Calculated properties

C2(ads) → 2 C(ads) on TiN(100) (N/Ti termination) was studied in harmonic transition-state theory on r2SCAN+rVV10//rev-vdW-DF2 (remark: the same calculation in rev-vdW-DF2 missed its lab check on barriers), where its log10(k_f/s⁻¹) at 200 °C equals -5.7, its log10(k_f/s⁻¹) at 300 °C equals -2.5, its log10(k_f/s⁻¹) at 400 °C equals -0.3 and its log10 of the backward rate constant in site⁻¹ s⁻¹ at 300 °C and unit coverages equals 7.0. Within r²SCAN, an In atom (bonded to 4 O; 3.90 Å from the defect) at interstitial H (charge -1; as H on metal; nearest metals Ga at 1.6 Å, Zn at 2.1 Å, Ga at 3.2 Å, Zn at 3.4 Å and In at 3.7 Å) in a-InGaZnO₄ (low density, 4.75 g/cc) (remark: such values missed their lab check, which had only other elements; a learned potential made the glass; usually not the lowest form at this charge) is found to have a quadrupole coupling constant C_Q of ¹¹⁵In of 182 MHz and an asymmetry parameter of the nuclear quadrupole interaction of 0.43. An O atom (bonded to 2 In and 2 Zn at 1.99 to 2.17 Å) in amorphous mixed oxide of indium, gallium and zinc in the atomic proportions 3:1:1 (quenched, defect-free, sample ID 3) was studied in r²SCAN (remark: such values missed their lab check; a learned potential made the glass), where its NQCC C_Q for ¹⁷O equals 3.10 MHz and its asymmetry parameter of the nuclear quadrupole interaction equals 0.66. Within DD-r2SCAN, chromium substituting for hafnium (Cr_{Hf}) in monoclinic HfO₂ (space group P2₁/c) (charge-state-specific ground-state geometry) (remark: the supercell may bias an open shell's anisotropy; not checked against measurements) is found to have a dE_f/dε for biaxial strain in the (001) plane, tension positive, q = 0 of 191 meV/% and a ∂E_form/∂ε for [100] uniaxial loading with free lateral relaxation, tensile strain positive, charge 0 of 29 meV/%.